DFT results

AgBrCl4 (C2221)
functional: PBE
net magnetic moment: 0.00 μB per atom

Hg₃(BO₃)₂ (No. 2)
functional: r²SCAN+rVV10
net magnetic moment: 0.00 μB per atom

NbMoO₄ (No. 65)
functional: r²SCAN+U
largest atomic moment: 1.70 μB
magnetisation: 0.00 T
lead of parallel spins over the best other order: -69 meV per magnetic atom

K₂NiP₂ (No. 63)
functional: HSE06
calculated band gap: 0.00 eV